DFT results

low-density a-InGaZnO4 model with ρ = 4.75 g·cm⁻³, Ga atom (bonded to 4 O; 3.82 Å from the defect) at interstitial H (charge +1; as a hydroxyl; nearest metals Zn at 2.3 Å, Zn at 2.4 Å, In at 2.6 Å, Zn at 2.7 Å and Ga at 2.9 Å)
functional: DFT (r2SCAN)
remark: such values missed their lab check; a learned potential made the glass
nuclear quadrupole coupling constant C_Q of ⁷¹Ga: 17.9 MHz
quadrupolar asymmetry parameter η_Q: 0.75